Computed values

Formula  Space group  System  Method  IP [eV]
Y₃Cu₃Sb₄  #220  (211) surface, Sb termination above Y, from the bulk band edges  HSE06 hybrid DFT  4.25
AuCrS₂  #166  (101̄1) surface, half a plane of Cr termination above S, from the bulk band edges  HSE06 hybrid DFT  4.69